First-principles data

Compound & Symmetry & Theory & Magnetic moment per atom [μ_B/atom] \\
\hline
Li2AgBiBr6 & C2 & r2SCAN+rVV10 & 0.00 \\